(101)-oriented α-cristobalite SiO2 with a single-silanol surface concentration of 4.9 × 10¹⁴ cm⁻², surface O atom (bonded to H and Si, and to Hf of the adsorbate; level with the adsorbate-free surface's top heavy atom) beside the adsorbed product of the step O-Hf(NEt2)3* → O-HfH(NEt2)2* + EtN=CHMe (earlier: Hf(NEt2)4 binds at O-H and loses NEt2 as HNEt2), surface concentration Γ = 0.61 nm⁻²
functional: PBEsol ΔSCF on r2SCAN+rVV10 geometries
remark: its lab check passed, but had no case like this; the product may have lower forms
EB(O 1s) (adsorbate-free surface E_vac = 0, calibrated to one experimental line): 538.74 eV
EB(O 1s) − EB(substrate O 1s): 0.80 eV